Crystal & Space group & System & Functional & Remark & Result \\
\hline
(101) AlMnSi surface & I4mm, no. 107 & Al termination above Mn & DFT-r2SCAN & - & E$_{vac}$ − E$_{F}$ 4.43 eV \\
ZnTiF6 & R-3 & Al on Ti's site & DFT-HSE06 & further charges may be stable & acceptor ionization energy (0/−1) 1.20 eV; E$_{CBM}$ - E(0/−1) 5.34 eV \\
Sr$_{3}$GeO & Pnma, no. 62 & Tm on the Sr site (Tm$_{Sr}$), site 4c at 0.01 0.25 0.06 & DFT-HSE06 & 4f levels left out & E(+1/0) - E$_{VBM}$ 0.73 eV; donor ionization energy (+1/0) 0.00 eV \\
Ca$_{3}$MgSi$_{2}$O$_{8}$ (tricalcium magnesium disilicate) & P2$_{1}$/c, no. 14 & (001) surface, O (out of CaO$_{2}$) termination above CaO (out of CaO$_{2}$), Si, SiO$_{2}$, Ca, CaO$_{3}$, O, Mg, Mg, O, CaO$_{3}$, Ca, SiO$_{2}$, Si, CaO$_{2}$, CaO$_{2}$ and Si, from the bulk band edges & DFT-HSE06 & - & ionization potential (IP) 6.99 eV \\
Ca3Al2O6 & I4/mmm & O vacancy, site 8g at 0 0.5 0.08 & r²SCAN with HSE06 band edges & - & unpaired electron count at charge +2 0.00; unpaired electron count at charge +1 1; unpaired electron count at charge 0 0.00; unpaired electron count at charge -1 1; unpaired electron count at charge -2 0.00 \\
Y$_{2}$BaSi$_{2}$O$_{7}$F$_{2}$ & P$\bar{1}$, no. 2 & La on the Ba site (La$_{Ba}$) & DFT-HSE06 & - & E(−2/−3) - E$_{VBM}$ 6.92 eV; E$_{CBM}$ - E(−2/−3) 0.01 eV \\
Ta$_{3}$SBr$_{7}$ & Cm, no. 8 & O on the Br site (O$_{Br}$), site 4b at 0.18 0.25 0.27 & r²SCAN+rVV10 with HSE06 band edges & - & luminescence band width at room temperature for capture of a hole by the defect with charge -1 0.31 eV \\
V$_{3}$Si$_{0.5}$Sb$_{0.5}$ & Pm$\bar{3}$n, no. 223 & random alloy & DFT-r2SCAN & - & mean V–Si NN distance 2.63 Å; mean V–Sb NN distance 2.73 Å \\
Tl$_{2}$SiS$_{3}$ & P$\bar{1}$, no. 2 & N on the S site (N$_{S}$), site 2i at 0.48 0.75 1.0 & r²SCAN+rVV10 with HSE06 band edges & further charges may be stable & unpaired electron count at charge 0 1; unpaired electron count at charge -1 0.00 \\
(10$\bar{1}$2) Zn$_{2}$CaAs$_{2}$ surface & P$\bar{3}$m1, no. 164 & As termination above Zn & DFT-r2SCAN & - & surface energy 0.67 J m⁻² \\
C$_{8}$H$_{13}$CdCl$_{2}$N$_{5}$O$_{4}$ & P$\bar{1}$, no. 2 & self-trapped hole & r²SCAN+rVV10 & - & stabilisation energy of the self-trapped state 0.51 eV; trap level above the valence band edge 1.13 eV; lattice distortion energy 0.62 eV \\
(0001) Fe2P-type dimanganese phosphide surface & P$\bar{6}$2m, no. 189 & Mn$_{3}$P$_{2}$ termination above Mn$_{3}$P and, on the other side, Mn$_{3}$P termination above Mn$_{3}$P$_{2}$ & DFT-r2SCAN & - & average surface energy 1.62 J m⁻²; azimuthally averaged mean surface stress (tensile > 0) 0.1 N/m \\
Cu$_{3}$Ag$_{3}$P$_{2}$S$_{8}$ & P1, no. 1 & Ag vacancy defect (Vac$_{Ag}$), site 1a at 0 0 0, in the growth that favours it most & r²SCAN with HSE06 band edges & - & defect formation energy E^f for a mid-gap Fermi level -0.52 eV \\
PdSn2 & I41/acd & (001) surface, ending in 2 Sn over Pd and, on the other side, ending in Pd over 2 Sn & DFT-r2SCAN & - & average surface energy 0.80 J m⁻²; azimuthally averaged mean surface stress (tensile > 0) 0.6 N/m \\
(211) filled skutterudite Ru$_{4}$LaAs$_{12}$ surface & Im$\bar{3}$, no. 204 & As termination above LaRu$_{2}$ & DFT-r2SCAN & - & E$_{vac}$ − E$_{F}$ 4.11 eV \\
L10 iron platinum & - & dilute La solute & DFT-r2SCAN & it replaces Fe; with a chemical potential of -0.43 eV for the replaced atom & ΔH$_{sol}$ (elemental solute reference) 0.44 eV \\
SiO$_{2}$ (silicon dioxide) & P3$_{2}$21, no. 154 & interstitial H (H$_{i}$) diffusion, α-quartz, charge state -1 & DFT-r2SCAN & - & migration energy along [0 0 1] 0.29 eV; upper bound on the 3D migration barrier 0.34 eV \\
(100) IrMgP surface & P2$_{1}$/c, no. 14 & MgP termination above Ir & DFT-r2SCAN & - & E$_{vac}$ − E$_{F}$ 3.84 eV \\
BaRhF$_{6}$ (barium hexafluororhodate(IV)) & R$\bar{3}$m, no. 166 & - & DFT-r2SCAN & - & net magnetic moment μ 0.12 Bohr magnetons per atom \\
GeTe$_{2}$ (germanium ditelluride) & I$\bar{4}$2d, no. 122 & (001) surface, 2 Te termination above Ge, from the bulk band edges & DFT-HSE06 & - & ionization potential (IP) 5.33 eV \\
CdAg$_{2}$GeTe$_{2}$Se$_{2}$ & C2, no. 5 & - & r²SCAN+rVV10 & - & E$_{hull}$ 34 meV per atom; cohesive energy of the solid 3.01 eV/atom; calculated density 5.92 g/cm^3; formation energy E$_{f}$ calculated with spin–orbit coupling (SOC) -0.243 eV/atom \\
Mg2SnGeP4 & I-4 & Sb on Sn's site, in the growth that favours it most & r²SCAN with HSE06 band edges & - & defect formation energy of the +1 charge state for E$_{F}$ at the valence band edge -0.06 eV; defect formation energy of the 0 charge state for E$_{F}$ at the valence band edge 1.51 eV; defect formation energy of the -1 charge state for E$_{F}$ at the valence band edge 3.42 eV \\
(110) L21 InMnPd$_{2}$ surface & - & InMnPd2 termination above InMnPd2 & DFT-r2SCAN & - & outward displacement of the outermost Pd atoms relative to the slab centre -0.15 Å; outward displacement of the outermost Mn atoms relative to the slab centre -0.04 Å; outward displacement of the outermost In atoms relative to the slab centre 0.17 Å \\
Ag2 Be1 S4 Si1 & I4̄ & beryllium-on-silicon antisite defect (BeSi) & DFT-HSE06 & - & E(+1/0) - E$_{VBM}$ 0.19 eV; donor ionization energy (+1/0) 3.19 eV; acceptor ionization energy (0/−1) 0.89 eV; E$_{CBM}$ - E(0/−1) 2.49 eV; E(−1/−2) - E$_{VBM}$ 1.00 eV; E$_{CBM}$ - E(−1/−2) 2.38 eV \\
(10$\bar{1}$1) Sn$_{3}$Zr$_{5}$ surface & P6$_{3}$/mcm, no. 193 & a half-occupied layer of Zr termination above Sn & DFT-r2SCAN & - & mean of the two principal surface stresses (tension positive) 1.1 N/m \\
TiAlO3 & P-1 & random alloy & r²SCAN+U & - & volume per atom 9.7 Å3/atom \\
(102) ordered CuIn$_{0.5}$Ga$_{0.5}$Se$_{2}$ surface & I$\bar{4}$, no. 82 & a half-occupied layer of Se termination above Se, from the bulk band edges & DFT-r2SCAN & - & ionization potential (IP) 5.13 eV \\
(110) CrSc$_{2}$B$_{6}$ surface & Pbam, no. 55 & ScB termination above B & DFT-r2SCAN & - & E$_{vac}$ − E$_{F}$ 4.08 eV \\
PdCa$_{2}$O$_{4}$ & Pbam, no. 55 & Ca interstitial (Ca$_{i}$), in equilibrium with the phases into which the crystal would decompose & r²SCAN with HSE06 band edges & further charges may be stable & defect formation energy E^f for a mid-gap Fermi level 3.94 eV \\
orthorhombic Ca2Si & Pnma & (101) surface, ending in CaSi over Ca, from the bulk band edges & DFT-r2SCAN & - & ionization potential (IP) 3.15 eV \\
BiRhDy & P$\bar{6}$2m, no. 189 & - & DFT-r2SCAN & - & distance between the nearest rhodium and bismuth atoms 2.82 Å; distance between the nearest dysprosium and rhodium atoms 3.03 Å \\
6H-silicon carbide & P6$_{3}$mc, no. 186 & As on the Si site (As$_{Si}$), site 2b at 1/3 2/3 0.83, in the growth that favours it most & r²SCAN with HSE06 band edges & further charges may be stable & defect formation energy of the +1 charge state for E$_{F}$ at the valence band edge 0.10 eV; defect formation energy of the 0 charge state for E$_{F}$ at the valence band edge 2.94 eV \\